Calculated properties

When AuGe2SbTe4 (space group Cmmm) is calculated with r2SCAN+rVV10, the average 700–1350 nm optical absorption per particle volume for a small spherical nanoparticle in water is 1.7 μm² per μm³ and the average 400–700 nm optical absorption per particle volume for a small spherical nanoparticle in water is 5.8 μm² per μm³. When ullmannite-type PdSbSe is calculated with r2SCAN, the average 700–1350 nm optical absorption per particle volume for a small spherical nanoparticle in water is 6.1 μm² per μm³ and the average 400–700 nm optical absorption per particle volume for a small spherical nanoparticle in water is 12.6 μm² per μm³. We ran r2SCAN on K3BaMgSi (space group P4/nmm) and found that its average 700–1350 nm optical absorption per particle volume for a small spherical nanoparticle in water is 25.9 μm² per μm³ and its average 400–700 nm optical absorption per particle volume for a small spherical nanoparticle in water is 32.7 μm² per μm³. We ran r2SCAN on Ni2InSn3 (space group Fmm2) and found that its average 700–1350 nm optical absorption per particle volume for a small spherical nanoparticle in water is 3.8 μm² per μm³ and its average 400–700 nm optical absorption per particle volume for a small spherical nanoparticle in water is 10.6 μm² per μm³. When NiAs-type VP (space group P63/mmc) is calculated with r2SCAN, the average 700–1350 nm optical absorption per particle volume for a small spherical nanoparticle in water is 4.4 μm² per μm³ and the average 400–700 nm optical absorption per particle volume for a small spherical nanoparticle in water is 14.2 μm² per μm³. We ran PBEsol on Rh3Pt4Cu2 (space group P-3m1) (wavelength: 633, thickness: 10) and found that its average 700–1350 nm optical absorption per particle volume for a small spherical nanoparticle in water is 1.9 μm² per μm³ and its mean imaginary relative permittivity ε″ due to interband transitions in the 800–2500 nm range is 77.6. We ran PBEsol on Y3Al2 (space group P4/mbm) (wavelength: 633, thickness: 10) and found that its average 700–1350 nm optical absorption per particle volume for a small spherical nanoparticle in water is 8.1 μm² per μm³ and its mean imaginary relative permittivity ε″ due to interband transitions in the 800–2500 nm range is 33.1. We ran r2SCAN on ZrNiAl (space group P-62m) (wavelength: 633, thickness: 10) and found that its average 700–1350 nm optical absorption per particle volume for a small spherical nanoparticle in water is 3.4 μm² per μm³ and its mean imaginary relative permittivity ε″ due to interband transitions in the 800–2500 nm range is 30.5. When zirconium monotelluride (space group P6_3/mmc) is calculated with r2SCAN+rVV10, the average 700–1350 nm optical absorption per particle volume for a small spherical nanoparticle in water is 7.7 μm² per μm³ and the average 400–700 nm optical absorption per particle volume for a small spherical nanoparticle in water is 15.8 μm² per μm³. We ran r2SCAN on CaNiZnSi (space group Cmcm) and found that its average 700–1350 nm optical absorption per particle volume for a small spherical nanoparticle in water is 5.1 μm² per μm³ and its average 400–700 nm optical absorption per particle volume for a small spherical nanoparticle in water is 33.8 μm² per μm³. We ran r2SCAN on CaIn7Sn (space group Fmm2) and found that its average 700–1350 nm optical absorption per particle volume for a small spherical nanoparticle in water is 1.5 μm² per μm³ and its average 400–700 nm optical absorption per particle volume for a small spherical nanoparticle in water is 7.4 μm² per μm³. We ran r2SCAN on NiSiTe (space group F-43m) and found that its average 700–1350 nm optical absorption per particle volume for a small spherical nanoparticle in water is 3.2 μm² per μm³ and its average 400–700 nm optical absorption per particle volume for a small spherical nanoparticle in water is 12.9 μm² per μm³. When LuMgPd2 (space group Fm-3m) is calculated with r2SCAN, the average 700–1350 nm optical absorption per particle volume for a small spherical nanoparticle in water is 1.6 μm² per μm³ and the average 400–700 nm optical absorption per particle volume for a small spherical nanoparticle in water is 43.0 μm² per μm³. We ran r2SCAN on MgCu2-type BaPd2 and found that its average 700–1350 nm optical absorption per particle volume for a small spherical nanoparticle in water is 3.4 μm² per μm³ and its average 400–700 nm optical absorption per particle volume for a small spherical nanoparticle in water is 13.9 μm² per μm³. When Nb2Pd (space group I4/mmm) is calculated with r2SCAN, the average 700–1350 nm optical absorption per particle volume for a small spherical nanoparticle in water is 3.5 μm² per μm³ and the average 400–700 nm optical absorption per particle volume for a small spherical nanoparticle in water is 12.0 μm² per μm³. We ran PBEsol on PdPt2Ga6 (space group P-3m1) (wavelength: 633, thickness: 10) and found that its average 700–1350 nm optical absorption per particle volume for a small spherical nanoparticle in water is 2.0 μm² per μm³ and its mean imaginary relative permittivity ε″ due to interband transitions in the 800–2500 nm range is 21.8. We ran r2SCAN+rVV10 on Sn5Sb4Te3 (space group P3m1) and found that its average 700–1350 nm optical absorption per particle volume for a small spherical nanoparticle in water is 1.8 μm² per μm³ and its average 400–700 nm optical absorption per particle volume for a small spherical nanoparticle in water is 7.6 μm² per μm³. When NiSb2 (space group Pa-3) is calculated with r2SCAN, the average 700–1350 nm optical absorption per particle volume for a small spherical nanoparticle in water is 2.5 μm² per μm³ and the average 400–700 nm optical absorption per particle volume for a small spherical nanoparticle in water is 8.6 μm² per μm³. We ran r2SCAN+rVV10 on PdTe3Se2 (space group P-3m1) and found that its average 700–1350 nm optical absorption per particle volume for a small spherical nanoparticle in water is 1.9 μm² per μm³ and its average 400–700 nm optical absorption per particle volume for a small spherical nanoparticle in water is 11.6 μm² per μm³. When Sn2SbTe2 (space group I4/mmm) is calculated with r2SCAN, the average 700–1350 nm optical absorption per particle volume for a small spherical nanoparticle in water is 2.4 μm² per μm³ and the average 400–700 nm optical absorption per particle volume for a small spherical nanoparticle in water is 8.5 μm² per μm³. We ran r2SCAN on Ag2Sb4Te3 (space group P-3m1) and found that its average 700–1350 nm optical absorption per particle volume for a small spherical nanoparticle in water is 3.0 μm² per μm³ and its average 400–700 nm optical absorption per particle volume for a small spherical nanoparticle in water is 11.9 μm² per μm³. We ran r2SCAN on Zr2SbP (space group P6_3/mmc) and found that its average 700–1350 nm optical absorption per particle volume for a small spherical nanoparticle in water is 5.9 μm² per μm³ and its average 400–700 nm optical absorption per particle volume for a small spherical nanoparticle in water is 12.4 μm² per μm³. When LuNiIn4 (space group Cmcm) is calculated with r2SCAN, the average 700–1350 nm optical absorption per particle volume for a small spherical nanoparticle in water is 3.6 μm² per μm³ and the average 400–700 nm optical absorption per particle volume for a small spherical nanoparticle in water is 11.3 μm² per μm³. We ran r2SCAN on CaRh2Si2 (space group I4/mmm) and found that its average 700–1350 nm optical absorption per particle volume for a small spherical nanoparticle in water is 5.8 μm² per μm³ and its average 400–700 nm optical absorption per particle volume for a small spherical nanoparticle in water is 21.1 μm² per μm³. We ran r2SCAN on MgCuIn (space group Pnma) (wavelength: 633, thickness: 10) and found that its average 700–1350 nm optical absorption per particle volume for a small spherical nanoparticle in water is 2.8 μm² per μm³ and its mean imaginary relative permittivity ε″ due to interband transitions in the 800–2500 nm range is 51.6. When ScZr2Ru2Cu (space group P-3m1) (wavelength: 633, thickness: 10) is calculated with PBE, the average 700–1350 nm optical absorption per particle volume for a small spherical nanoparticle in water is 4.9 μm² per μm³ and the mean imaginary relative permittivity ε″ due to interband transitions in the 800–2500 nm range is 39.5. When RePt6Cu2 (space group P-3m1) (wavelength: 633, thickness: 10) is calculated with PBEsol, the average 700–1350 nm optical absorption per particle volume for a small spherical nanoparticle in water is 2.6 μm² per μm³ and the mean imaginary relative permittivity ε″ due to interband transitions in the 800–2500 nm range is 64.2. When CaNiGa2 (space group Cmcm) is calculated with r2SCAN, the average 700–1350 nm optical absorption per particle volume for a small spherical nanoparticle in water is 6.0 μm² per μm³ and the average 400–700 nm optical absorption per particle volume for a small spherical nanoparticle in water is 20.9 μm² per μm³. We ran r2SCAN on Ca3Ni4As4 (space group P-6m2) and found that its average 700–1350 nm optical absorption per particle volume for a small spherical nanoparticle in water is 5.4 μm² per μm³ and its average 400–700 nm optical absorption per particle volume for a small spherical nanoparticle in water is 33.5 μm² per μm³. When NbMo2Ga (space group P4_2/mmc) is calculated with r2SCAN, the average 700–1350 nm optical absorption per particle volume for a small spherical nanoparticle in water is 3.5 μm² per μm³ and the average 400–700 nm optical absorption per particle volume for a small spherical nanoparticle in water is 8.9 μm² per μm³. We ran r2SCAN on NbMo2Al (space group P4_2/mmc) and found that its average 700–1350 nm optical absorption per particle volume for a small spherical nanoparticle in water is 3.5 μm² per μm³ and its average 400–700 nm optical absorption per particle volume for a small spherical nanoparticle in water is 9.2 μm² per μm³. We ran PBEsol on LiNiSb (space group P6_3/mmc) (wavelength: 633, thickness: 10) and found that its average 700–1350 nm optical absorption per particle volume for a small spherical nanoparticle in water is 7.5 μm² per μm³ and its mean imaginary relative permittivity ε″ due to interband transitions in the 800–2500 nm range is 21.4.